Calculated properties

ordered In0.75Ga0.25P0.75As0.25 (space group Pm), -1.5% biaxial strain in the (001) plane by TM → strain energy 4.658 meV atom⁻¹, average in-plane stress (tensile positive) -1.929 GPa
V4CN3 (space group P2/m) by r²SCAN+SOC → ΔHf -1.04 eV atom⁻¹